DFT results

## intermetallic MnCo2Zn2 in P4_12_12, tetragonal, transition: Curie
PBE force theorem, Monte Carlo results
Curie temperature from the magnetic force theorem: 624 K

## scandium magnesium copper phosphide (ScMgCuP2) in P3m1, trigonal
r²SCAN results
net magnetic moment μ: 0.00 Bohr magnetons per atom

## sodium cadmium selenide (Na2CdSe2) in Ibam, orthorhombic
r2SCAN+rVV10 results
net magnetic moment μ: 0.00 Bohr magnetons per atom

## holmium sulfide (Ho2S3) in R-3, rhombohedral
r²SCAN results
calculated density: 5.47 g/cm^3
ΔE vs. competing phases: 26 meV per atom
observed: Ho2S3 (δ, P21/m): density 6.06 g/cm³

## potassium praseodymium zirconium fluoride (KPrZr2F12) in R-3m, rhombohedral
PBE results
formation enthalpy: -3.71 eV per atom

## LuBi3O4Se2 in Cm, monoclinic
HSE06+D3 results
volume per atom: 18.3 Å³/atom

## rubidium potassium gold arsenide (RbKAuAs) in Pmmn, orthorhombic
r2SCAN+rVV10 results
volume per atom: 30.3 Å³/atom

## Cs2Sr(O2)2 in Fddd
r²SCAN results
calculated density: 4.34 g/cm^3
cohesive energy per atom: 3.64 eV per atom

## cerium magnesium fluoride (CeMgF6) in R-3, rhombohedral
r2SCAN+rVV10 results
calculated density: 4.07 g/cm^3
cohesive energy per atom: 5.34 eV per atom

## Ba2SrCl6 in P-62m
r2SCAN+rVV10 results
computed electronic band gap: 4.82 eV

## Rb2NiF4 in I4/mmm
r²SCAN results
formation enthalpy: -2.71 eV per atom

## sodium lithium selenide (NaLiSe) in Pnma, orthorhombic
r²SCAN results
formation enthalpy: -1.36 eV per atom